Simulation summary

| Formula | Symmetry | Case | Method | Remark | Result |
|---|---|---|---|---|---|
| PtCu4 | No. 87 | - | r2SCAN+SOC | - | DOS within ~0.2 eV of E_F 0.329 states/eV per atom |
| Sr6Sb3O2 | - | (101) film, about 15 Å thick (on the ordered crystal's own axes), with S for the outermost O | HSEsol | - | DOS within ~0.2 eV of E_F 0.453 states/eV per atom |
| Ti4NbGa3 | I4/mcm | (101) surface, 9.0 Å film | PBEsol | - | DOS within ~0.2 eV of E_F 1.157 states/eV per atom; spin polarisation of the electronic states near the Fermi level -2.56 %; largest atomic spin magnetic moment 0.652 Bohr magnetons |
| (11-20)-oriented MgTi5 surface | No. 187 | 8.8 Å film | PBEsol | - | DOS within ~0.2 eV of E_F 1.300 states/eV per atom |
| MoMn2Al | P4/mmm | (110) surface, 6.2 Å film | vdW-DF-C09 | doubtful | DOS within ~0.2 eV of E_F 0.875 states/eV per atom; spin polarisation of the electronic states near the Fermi level -50.60 %; largest atomic spin magnetic moment 1.949 Bohr magnetons |
| Sc2TaNbGe2 | - | (001) film, about 15 Å thick, with Ti for the outermost Sc | HSE06 | - | DOS within ~0.2 eV of E_F 0.372 states/eV per atom; spin polarisation of the electronic states near the Fermi level 45.27 %; largest atomic spin magnetic moment 1.302 Bohr magnetons |
| Zr8N3O2 | C2/m | (110) surface, 16.5 Å film | HISS | - | DOS within ~0.2 eV of E_F 0.324 states/eV per atom |
| MgV2Ir3 | No. 123 | - | OFR2 | - | DOS within ~0.2 eV of E_F 0.940 states/eV per atom |
| AuIn3 | - | (100) film, about 10 Å thick, with Cu for the outermost In | r2SCAN | doubtful: the cells may differ in a second way, such as a distortion that only some of them made, so their differences needn't come from the stated change | DOS within ~0.2 eV of E_F 0.445 states/eV per atom |
| (110)-oriented CaBi surface | No. 123 | 10.5 Å film | LDA | doubtful | DOS within ~0.2 eV of E_F 0.326 states/eV per atom |
| Hf3ZrCN2 | R3m | - | r2SCAN+SOC | - | DOS within ~0.2 eV of E_F 0.519 states/eV per atom |
| (001)-oriented ScMnGe surface | No. 139 | 13.4 Å film | PBEsol | - | DOS within ~0.2 eV of E_F 0.788 states/eV per atom; spin polarisation of the electronic states near the Fermi level -41.51 %; largest atomic spin magnetic moment 1.782 Bohr magnetons |